First-principles data

formula	symmetry	system	method	remark	result
Si4O5N2/Si(001) stack	-	N atom (bonded to 3 Si at 1.71 to 1.93 Å; 4.2 Å from the defect's centre; 4.1 Å into the amorphous Si4O5N2 from the other interface) at a Si dangling bond (backed by two N and one O) with added O (charge -1; 2.7 Å into the amorphous Si4O5N2 from the interface) in a stack	r2SCAN ΔSCF on HSE06 geometries	atoms' shifts narrowly missed their lab check; one small model of the interface	N 1s BE shift vs. the same atom without the defect -1.61 eV
beta-Si3N4	-	Mg dopant on a Si site next to a Hf dopant on a Si site, charge 0, atom: N with 1 Si at 1.65 Å, 1 Hf at 1.87 Å and 1 Mg at 1.92 Å, 1.9 Å from the defect	r2SCAN ΔSCF	such values missed their lab check	N 1s XPS chemical shift vs. the equivalent site in the defect-free crystal -2.08 eV; N 1s core-level binding energy shift relative to the average over N sites in the perfect crystal -1.98 eV; initial-state contribution to the N 1s core-level shift relative to the same site in the perfect crystal -1.69 eV; final-state term of the N 1s CLS (referenced to the equivalent site in the defect-free bulk) -0.39 eV
Ge(100)-(2×1) slab with one OH at the same end of every dimer in a row and one H at the opposite end	-	N atom (in C11H24HfN3; bonded to H, 2 C and Hf; donating an H bond to O) of reacted HfCp(NMe2)3 (turned into C11H24HfN3 (with H from the slab, on O)), at a coverage of 0.78/nm²	PBEsol ΔSCF on r2SCAN+rVV10 geometries	not checked against measurements; other products may be lower	nitrogen 1s core-electron binding-energy shift relative to N bonded to 2 C and Hf in gaseous HfCp(NMe2)3, averaged over 3 such atoms 1.22 eV
(-111)-oriented monoclinic HfO2 with a hydroxylated surface holding 2.3 terminal OH, 2.3 bridged OH and 2.3 H2O per square nanometre	-	N atom (in C8H24N4Ta; bonded to 2 C and Ta; one of 3 alike) of the adsorbed product of the step O-H* + Ta(NMe2)5 → O-Ta(NMe2)4* + HNMe2, at a coverage of 0.76/nm²	HSE06 ΔSCF on r2SCAN+rVV10 geometries	not checked against measurements; the product may have lower forms	shift of the N 1s binding energy relative to N bonded to 2 C and Ta in gaseous Ta(NMe2)5, mean over 5 alike atoms -0.24 eV
zinc-blende GaP	#216	missing P atom next to a N dopant on a P site, charge +1, atom: N with 4 Ga at 1.96 to 2.09 Å, part of the defect	PBEsol ΔSCF on r2SCAN geometries	such values missed their lab check; one k-point can split like atoms by about 0.3 eV	N 1s binding energy minus that of nitrogen substituting for phosphorus in charge state 0 0.39 eV
Si3N4 on the polar faces of GaN	-	N atom (bonded to 3 Ga at 1.84 to 1.86 Å; 2.6 Å from the defect's centre; 0.9 Å into the GaN from the interface at the N face (000-1) of GaN) at interstitial H (charge -1; 1.0 Å into the amorphous Si3N4 from the interface at the N face (000-1) of GaN) in a stack	PBEsol ΔSCF on HSE06 geometries	atoms' shifts narrowly missed their lab check; one small model of the interface	N 1s BE shift vs. the same atom without the defect -0.34 eV; initial-state contribution to the N 1s core-level shift relative to the same atom without the defect -0.35 eV; N 1s chemical shift due to final-state effects, relative to the same atom in the defect-free system 0.01 eV
bare Pd(111)	-	N atom (bonded to 2 H and C) of intact adsorbed aniline, coverage 0.95 per nm²	RPBE ΔSCF on r2SCAN+rVV10 geometries	not checked against measurements	core-level N 1s binding-energy shift (relative to N bonded to 2 H and C in gaseous aniline, after adding the adsorbate-free surface's work function) -1.05 eV
α-cristobalite SiO2 (101) with silanol number α_OH = 4.9 nm⁻² (single silanols)	-	N atom (in C16H41N4Nb; bonded to H, 2 C and Nb; donating an H bond to O; N-C 1.48 to 1.50 Å, N-Nb 2.29 Å) of reacted Nb(NtBu)(NEt2)3 (turned into C16H41N4Nb (with H2 from the slab, on O)), at a coverage of 0.61/nm²	PBEsol ΔSCF on r2SCAN+rVV10 geometries	not checked against measurements; other products may be lower	core-level N 1s binding-energy shift (relative to N bonded to 2 C and Nb in gaseous Nb(NtBu)(NEt2)3, a mean over 3 such atoms) 1.97 eV
α-GaN	-	Zn dopant on a Ga site next to a Sn dopant on a Ga site, charge 0, atom: N with 2 Ga at 1.93 Å, 1 Sn at 2.02 Å and 1 Zn at 2.04 Å, 2.0 Å from the defect	HSE06 ΔSCF on r2SCAN geometries	such values missed their lab check	ΔBE(N 1s) vs. defect-free bulk -0.06 eV